Compound & Space group & System & Functional & Result \\
\hline
Cs$_2$LaBiS$_4$ & P2/m, No. 10 & - & r2SCAN+rVV10 & computed direct gap E$_g$,dir with spin-orbit coupling included 2.02 eV \\
KSn2VF8 & P-1 & - & r2SCAN+U+rVV10 & m$_e$* at 10° from a 15 m_0 \\
Cr$_2$TiO$_5$ & Cmcm, No. 63 & - & r2SCAN+U & Curie temp. 87 K; mean-field critical temperature 132 K; Curie–Weiss temperature 132 K; energy span of the magnon dispersion 42 meV; spin-wave exchange stiffness D 39 meV Å²; micromagnetic exchange stiffness 1.0 pJ/m \\
CaIrCl$_6$ & C2/m, No. 12 & - & r2SCAN+rVV10 & computed band gap E$_g$ 0.35 eV \\
Ca$_4$SbTe$_3$ & Pm$\bar{3}$m, No. 221 & Mössbauer signal from 121Sb nuclei & r2SCAN+rVV10 & isomer shift at Sb nuclei (InSb standard) 0.55 mm/s; Sb quadrupole interaction eQV_zz 0.00 mm/s \\
C13H11Br2NO & P-1 & - & r2SCAN+rVV10 & E$_{hull}$ 209 meV per atom; cohesive energy 4.99 eV per atom; theoretical density 1.98 g/cm^3 \\
La$_2$Ni$_4$Sn$_3$Ge & P$\bar{4}$m2, No. 115 & - & r2SCAN & interband part of Im ε(ω) at a photon energy of 0.5 eV 64; interband part of Im ε(ω) at a photon energy of 0.75 eV 32; interband part of Im ε(ω) at a photon energy of 1 eV 23; interband part of Im ε(ω) at a photon energy of 1.25 eV 17; interband part of Im ε(ω) at a photon energy of 1.5 eV 16; interband part of Im ε(ω) at a photon energy of 2 eV 13 \\
C$_{12}$H$_{20}$N$_2$O$_2$S & P2$_1$, No. 4 & - & r2SCAN+rVV10 shifted to the HSE06 gap & refractive index at 3° from [001] at a wavelength of 589 nm 1.57; refractive index along the b axis at 589 nm 1.69; refractive index n for 589 nm light polarised nearly normal to the b–c plane 1.74 \\
SrCa$_2$Sc$_6$O$_{12}$ & P$\bar{3}$, No. 147 & - & r2SCAN & ΔE(VB1–VB2) 0.00 eV \\
Sr$_6$CaZr(BO$_3$)$_6$ & R$\bar{3}$, No. 148 & - & r2SCAN & effective mass of electrons in the (001) plane 11 m_0; electron effective mass along c 16 m_0 \\
Ba$_2$ZnSb$_2$ & Ibam, No. 72 & - & r2SCAN+rVV10 & electron effective mass along [010] 0.49 m_0; electron effective mass along c 1.1 m_0; a-axis electron effective mass 1.7 m_0 \\
Ba$_2$Pt$_3$AuSb$_4$ & P$\bar{4}$m2, No. 115 & - & r2SCAN+rVV10 & heat of formation -0.85 eV per atom \\
ScNb$_4$Te$_8$ & P6$_3$/mmc, No. 194 & - & HSE06 & computed band gap E$_g$ 0.00 eV \\
Fe$_3$Al$_8$ & C2/c, No. 15 & - & r2SCAN & shear modulus of elasticity 93.4 GPa; modulus of elasticity 220 GPa; ν 0.18; theoretical density 4.27 g/cm^3; bulk modulus of elasticity 113 GPa; universal anisotropy 0.09 \\
YPdGa & P-6m2 & - & r2SCAN & CIE 1976 lightness 84; redness (a*) -6; color parameter b* 17; chroma in the CIE L*a*b* colour space 18 \\
τ-Zr$_2$Co$_{21}$B$_6$ & - & - & r2SCAN & Zr 4d orbital occupancy per atom 3.2; Zr 4d-band center vs. E$_F$ (occupied states) -2.95 eV; Co 3d orbital occupancy per atom 7.8; Co 3d-band center vs. E$_F$ (occupied states) -2.56 eV; B 2p orbital occupancy per atom 2.9; B 2p-band center vs. E$_F$ (occupied states) -4.60 eV \\
CsHgScSe3 & Cmcm & - & r2SCAN+rVV10 & m$_h$* along a 0.25 m_0; c-axis hole mass m$_h$,c 1.0 m_0; m$_h$* along b 10 m_0 \\
KTlAg$_2$I$_4$ & I222, No. 23 & - & HSE06 & computed smallest direct gap 3.34 eV; computed E$_{gap}$ with SO coupling 2.64 eV; computed direct gap E$_g$,dir with spin-orbit coupling included 2.65 eV \\
MnVF$_4$ & P2$_1$/c, No. 14 & - & r2SCAN+U & avg. spin mag. moment per Mn (own + induced) 5 μ_B; avg. spin mag. moment per V (own + induced) 3 μ_B \\
CsReCl6 & C2/c & - & r2SCAN+rVV10 & avg. Bader charge (Cs) 0.88 e; avg. Bader charge (Re) 1.99 e; avg. Bader charge (Cl) -0.48 e \\
Sc$_4$Ni$_7$Ge$_6$ & Im$\bar{3}$m, No. 229 & - & r2SCAN & CIE 1976 lightness 76; redness (a*) -1; color parameter b* 4; chroma in the CIE L*a*b* colour space 5 \\
Ba$_2$CuAgN & P2$_1$/m, No. 11 & - & r2SCAN+rVV10 & CIE 1976 lightness 70; redness (a*) -1; color parameter b* 5; chroma in the CIE L*a*b* colour space 5 \\
YPt$_2$Ga$_3$ & P6/mmm, No. 191 & - & r2SCAN & V$_{zz}$(Y) 8.78 ×10²¹ V/m²; Y-site field-gradient asymmetry parameter 0.00; V$_{zz}$(Ga) -7.73 ×10²¹ V/m²; Ga-site field-gradient asymmetry parameter 0.35; modulus of the gallium nuclear quadrupole coupling e²Qq/h 32.0 MHz; highest pure quadrupole resonance frequency of gallium 16.3 MHz \\
Mg$_3$Au$_2$Zn$_2$P$_4$ & P$\bar{3}$m1, No. 164 & - & r2SCAN & interband part of Im ε(ω) at a photon energy of 3 eV 15; interband part of Im ε(ω) at a photon energy of 5 eV 12 \\